DFT results

With HSEsol, we obtain for the (0 1 0) facet of ZrHf2Sc3N6 in No. 12 (film 14.3 angstroms in thickness) a WF of 2.43 eV.
With r²SCAN, we obtain for the (1 0 0) facet of RuMoNb6 in No. 139 (film 4.5 angstroms in thickness) a WF of 4.34 eV.
Calculations on the (1 0 0) facet of PdSrSi3 in No. 107 (film 10.7 angstroms in thickness) with HSE06 yield a WF of 3.74 eV.
Calculations on the (1 1 0) facet of Al5CoIr4 in No. 123 (film 8.4 angstroms in thickness) with HSE06 (remark: doubtful) yield a WF of 5.05 eV.